First-principles data

PbIn2HgI3Cl in Cm by optPBE-vdW (remark: doubtful: it includes the strain energy of another functional's geometry) => alloy formation enthalpy from the C2/m parent compounds HgIn2PbCl4 and HgIn2PbI4 4.190 meV/atom